DFT results

Compound	Space group	Method	Remark	Energy of mixing from LiN3 and NaN3 in the C2/m structure [meV/atom]
NaLi3N12	C2/m	B3LYP	doubtful: it includes the strain energy of another functional's geometry	11.05
ordered Na0.5Li0.5N3	P2/m	r2SCAN+D3(BJ)	doubtful: it includes the strain energy of another functional's geometry	12.37